First-principles data

TaRh2B4 (space group Immm) by PBEsol -> bulk modulus 321 GPa
AuAlS2 (space group C2/c, no. 15), (001) in-plane biaxial strain of +0.75% by HSE06 -> calculated smallest direct gap 2.075 eV
NbVMo (space group P3m1) by RPA@r2SCAN -> formation energy -0.05 eV/atom
HfSn3O8 (space group Pm), on the lattice of HfTi3O8 by HSE06 -> calculated smallest direct gap 4.201 eV
BaSrF2 (space group R-3m), -1.5% biaxial strain in the (0001) plane by PET-MAD-S 1.6 (machine-learned potential) -> energy relative to the unstrained cell 2.844 meV/atom, mean in-plane stress, positive in tension -1.081 GPa
beta-ZrSi (space group Cmcm, no. 63), uniaxial strain ∥ [010]: +2.4%, transverse dimensions constant by HSE06 -> density of states within about 0.2 eV of the Fermi level 0.218 states/eV per atom, mean Fermi velocity 6.013 10⁵ m/s, energy relative to the unstrained cell 10.48 meV/atom, uniaxial stress, positive in tension 7.720 GPa
Ti6Nb3NiPd2 (space group Cmmm) by optB88-vdW (remark: doubtful: it includes the strain energy of another functional's geometry) -> energy of mixing from Ti2NbPd and Ti2NbNi in the P4/mmm structure 6.789 meV/atom
CoAsO4 (space group C2/m, no. 12), P = 6 GPa by r2SCAN+D3(BJ) -> lowest optical phonon at the zone centre (negative if imaginary) 242.4 cm⁻¹